Simulation summary

We ran GGA-PBEsol on Li4CaHgSn2 [R-3m, #166] and found that its density of states within about 0.2 eV of the Fermi energy is 0.355 states/eV per atom.

Experimentally, unstrained CuZr (amorphous) has a density of 7.3 g/cm³ (melt-spun metallic glass ribbon). When CuZr [Cm, #8] (-1.2% equibiaxial strain in (100)) is calculated with GGA-PBEsol, the unit-cell parameter a is 6.499 angstrom, the cell length b is 8.066 angstrom, the c-axis lattice parameter is 5.290 angstrom, the D_calc is 7.642 g cm⁻³, the mean distance to the closest neighbouring atom is 2.597 angstrom and the smallest first-neighbour distance of copper is 2.502 angstrom.

We ran GGA-PBE on GeSiCSn [P3m1, #156] and found that its unit-cell parameter a is 3.750 angstrom, its c-axis lattice parameter is 6.244 angstrom, its D_calc is 5.055 g cm⁻³ and its mean distance to the closest neighbouring atom is 2.120 angstrom.

When Nb4CS3 [P3m1, #156] is calculated with PET-MAD-S 1.6 (machine-learned potential), the formation energy is -0.87 eV per atom.

We ran PET-OMat-S (machine-learned potential) on SnBi [Pm-3m, #221] and found that its cell volume per atom is 29.6 Å3/atom.

We ran GGA-PBE on Zn5Se2Te3 [I-4m2] (+3% uniaxial strain along [001]) and found that its cell volume per atom is 27.3 Å3/atom.

When Ti3Nb2C2N3 [Imm2, #44] (-2.25% biaxial strain parallel to (001), zero out-of-plane strain) is calculated with r²SCAN, the mean distance to the closest neighbouring atom is 2.116 angstrom, the smallest first-neighbour distance of carbon is 2.094 angstrom and the longest C bond length in the first coordination shell is 2.163 angstrom.

When TaNbCo6 [P4/mmm, #123] (under an applied pressure of 4 GPa) is calculated with PET-OMAD-S (machine-learned potential), the cell volume per atom is 11.3 Å3/atom.

When NbW2Ge3Si3 [I4mm] (+2% biaxial strain in the (100) plane, other dimensions held) is calculated with r2SCAN+rVV10, the density of states within about 0.2 eV of the Fermi energy is 0.242 states/eV per atom.

In experiments on CaSnO3 (perovskite type, Pnma) at ambient pressure, the density is 5.572 g/cm³ (X-ray cell volume). When calcium stannate [R3m, #160] (under an applied pressure of 8 GPa) is calculated with LDA, the unit-cell parameter a is 5.543 angstrom, the c-axis lattice parameter is 6.925 angstrom, the D_calc is 5.591 g cm⁻³, the mean distance to the closest neighbouring atom is 2.045 angstrom, the smallest first-neighbour distance of oxygen is 1.956 angstrom and the longest O bond length in the first coordination shell is 2.003 angstrom.

When CaMg2Sb2 [P-3m1] is calculated with LDA, the computed band gap Eg is 0.75 eV.

We ran GGA-PBEsol on CsTiICl2 [P4/mmm, #123] (uniaxially strained by -1.5% along [100]) and found that its computed band gap Eg is 0.00 eV.